DFT results

r2SCAN predicts that Mg<sub>4</sub>Sb<sub>2</sub>O<sub>9</sub> (P-3c1, no. 165) has a hole self-trapping energy of 0.73 eV and a depth of the self-trapped hole's level of 1.95 eV.
r2SCAN gives Li<sub>2</sub>CeN<sub>2</sub> (P-3m1, no. 164) (remark: no self-trapped carrier was found) a hole self-trapping energy of 0.00 eV.
r2SCAN predicts that CaAl<sub>2</sub>O<sub>4</sub> (P2<sub>1</sub>/c, no. 14) has a hole self-trapping energy of 1.367 eV and a depth of the self-trapped hole's level of 3.14 eV.
r2SCAN+rVV10 gives Ag2Al2SeS3 (C2) (remark: no self-trapped carrier was found) a hole self-trapping energy of 0.00 eV.
r2SCAN+rVV10 gives NaTlS<sub>3</sub> (Cmc2<sub>1</sub>, no. 36) a hole self-trapping energy of 0.17 eV and a depth of the self-trapped hole's level of 0.57 eV.
r2SCAN predicts that 2H-AuAlO<sub>2</sub> (remark: no self-trapped carrier was found) has a hole self-trapping energy of 0.00 eV.
r2SCAN+rVV10 gives LiSi<sub>2</sub>N<sub>3</sub> (Cmc2<sub>1</sub>, no. 36) a hole self-trapping energy of 0.34 eV and a depth of the self-trapped hole's level of 1.24 eV.
r2SCAN+rVV10 gives Mg<sub>2</sub>HgCdS<sub>4</sub> (Pmn2<sub>1</sub>, no. 31) (remark: no self-trapped carrier was found) a hole self-trapping energy of 0.00 eV.
r2SCAN+rVV10 gives Li<sub>7</sub>NbO<sub>6</sub> (P1, no. 1) a hole self-trapping energy of 1.098 eV and a depth of the self-trapped hole's level of 2.56 eV.
r2SCAN gives Bi2TiO5 (Pnma) a hole self-trapping energy of 0.93 eV, a depth of the self-trapped hole's level of 1.38 eV and a depth of the level of a hole self-trapped on O of 0.00 eV.
r2SCAN+rVV10 predicts that beta-NaFeO2-type MgSnN<sub>2</sub> (remark: no self-trapped carrier was found) has a hole self-trapping energy of 0.00 eV.
r2SCAN+rVV10 predicts that ZnAlAsS (Pmn21) (remark: no self-trapped carrier was found) has a hole self-trapping energy of 0.00 eV.
r2SCAN predicts that RaCu<sub>2</sub>GeS<sub>4</sub> (P3<sub>1</sub>21, no. 152) (remark: no self-trapped carrier was found) has a hole self-trapping energy of 0.00 eV.